Calculated properties

r²SCAN gives AlAg<sub>2</sub>Y<sub>2</sub> in Immm a magnetic polarization J of 0.048 T and a spin polarization at the Fermi level of 1 %.
r²SCAN+U gives BaNiSe<sub>2</sub>O<sub>6</sub> in Pnma a total magnetic moment per atom of 0.00 μ_B/atom.
r²SCAN+rVV10 gives C<sub>7</sub>H<sub>16</sub>F<sub>3</sub>NO<sub>3</sub>S in P-1 a second-order elastic constant C<sub>11</sub> of 17.2 GPa, a second-order elastic constant C<sub>12</sub> of 5.0 GPa, a second-order elastic constant C<sub>13</sub> of 7.1 GPa, a second-order elastic constant C<sub>22</sub> of 21.3 GPa, a second-order elastic constant C<sub>23</sub> of 2.0 GPa and a second-order elastic constant C<sub>33</sub> of 24.8 GPa.
r²SCAN+rVV10 gives BeTlRbCl<sub>4</sub> in P2<sub>1</sub>/m an electron density-of-states effective mass of 2.4 m₀, a 300 K effective density of conduction-band states N<sub>C</sub> of 9.5e+19 per cm³, a gap to the next-higher conduction band of 0.29 eV, a hole mass of 2.0 m₀, a m<sub>h</sub>* (DOS) of 4.8 m₀ and a VB effective density of states at 300 K of 2.6e+20 per cm³.